DFT results

When a Zn atom (neighbours O at 1.99, 2.02 and 2.16 Å; H at 1.72 and 1.96 Å; nearest metal In at 2.87 Å; 1.72 Å from the defect) at an O vacancy holding two H (charge 0; as two H on metals; the missing O was bonded to 3 In and 1 Zn; nearest metals In at 1.8 Å, Zn at 2.0 Å, In at 2.2 Å, In at 2.6 Å and Ga at 3.5 Å) in glassy InGaZnO4 is calculated with LAK ΔSCF on r2SCAN geometries (remark: not checked against measurements; a learned potential made the glass; includes a lasting rearrangement of the glass), the Zn 2p core-level binding energy shift relative to the Zn average in the defect-free film is 0.68 eV. We ran RPBE on r2SCAN geometries on a substitutional Co impurity (CoHf) in hexagonal Hf (hafnium metal) (P6_3/mmc, No. 194) (remark: not checked against measurements) and found that its heat of solution of Co from bulk cobalt is 0.80 eV. When Mo_4 adsorbed on the (2×2) O(hcp)/Ru(0001) surface at 0.25 ML O coverage (without surface reaction) is calculated with DFT-PBEsol (remark: the same calculation in r2SCAN+rVV10 missed its lab check; a larger cell may hold a lower, longer shape; rests on an intact structure that is metastable against reacting with the surface), the energy of the heaped or upright form less the flat-lying form is 0.66 eV. When the reaction 1/2 H2(g) → H(surface) on surface formed by adsorbing 10.6 H per nm² on clean NiSi(010) (Miller indices in the Pnma cell whose shortest axis is b) (surface unit cell of 1.13 nm²) is calculated with RPBE//r2SCAN+rVV10 (remark: not checked against measurements; a rebuilt layer, which a real surface needn't reach; the starting surface has a lower form), the ΔE_r averaged over coverage from 0 to this value is -0.19 eV and the interval-averaged reaction energy (coverage from 7.1/nm² to the current coverage) is -0.03 eV. We ran rev-vdW-DF2//r2SCAN+rVV10 on the etch step *MoO + *O → MoO2(g) (the Mo is an adatom, and takes O from the terrace) on Mo(110) + 3.6 O nm⁻² (terrace) (surface unit cell of 1.12 nm²) (remark: not checked against measurements; the open-shell product is less sure) and found that its maximum energy climb along the path through desorption, from any state to a later one is 6.29 eV. We ran r2SCAN+rVV10 on InMe3 adsorbed on Si(111), with one H on each top Si atom (associative (non-dissociative) adsorption at 0.87 nm⁻²) and found that its adsorbate charge state from Bader charge analysis (net charge, electron gain negative) is -0.03 e and its shift in the local vacuum level above the surface upon adsorption is 0.18 eV. When a Y atom (in Cl3H2HfO2Y; bonded to 2 O, and to 4 O of the surface) of the adsorbed product of the step Y-O-H* + HfCl4 → Y-O-HfCl3* + HCl (earlier: YCp3 binds at O-H and loses Cp as CpH, then H2O replaces the grafted group's Cp with OH, releasing CpH (twice)) on (101) surface of α-cristobalite SiO2 with a single-silanol density of 4.9 nm⁻² (surface coverage 0.61 nm⁻²) is calculated with PBEsol ΔSCF on r2SCAN+rVV10 geometries (remark: its lab check passed, but had no case like this; one OH had gained or lost an atom beforehand, which the equation doesn't show; its calibration, in a metal, may not carry over; the product may have lower forms; less sure for a transition metal in a compound), the Y 3d5/2 core ionization energy (relative to the vacuum level of the surface with no adsorbate, calibrated using one experimental peak) is 163.30 eV. When gaseous GaClBr2⁻ (doublet, anion of: dibromochlorogallium) is calculated with ωB97X-D3(BJ), the E_ZPE is 0.069 eV.